Computed values

Compound	Space group	Method	Remark	Energy of mixing from Li2O and Li2Se in the Fm-3m structure [meV/atom]
Li$_{8}$SeO$_{3}$	Pm-3m	PBE+D3(BJ)	doubtful: it includes the strain energy of another functional's geometry	181.3